1. Si(100)-(2×1), with one H on each dimer atom, then modified (H replaced by I: 0.8 per nm²), recoil ejection of SiI from the surface, kick along the outward normal to the group SiI as a whole, which has 3 Si-Si bonds to the surface and whose Si lies 2.29 Å below the highest atom, 1.18 nm² cell at 0 K, one trajectory after a recoil of 33.0 eV: r²SCAN molecular dynamics rise of the SiI (at 60.8 fs) 3.56 Å, rise of the SiI (at 70.02 fs) 4.06 Å, rise of the SiI (at 79.38 fs) 4.56 Å